Q: What does HSE06 with spin–orbit coupling give for In0.0625Al0.9375As/GaAs0.75Sb0.25 on In0.125Ga0.875As(001)?
A: The conduction-band offset (GaAs0.75Sb0.25 minus In0.0625Al0.9375As) is -0.190 eV, the valence-band offset (In0.0625Al0.9375As minus GaAs0.75Sb0.25) is -0.861 eV, the calculated band gap of In0.0625Al0.9375As is 1.954 eV and the calculated band gap of GaAs0.75Sb0.25 is 0.903 eV.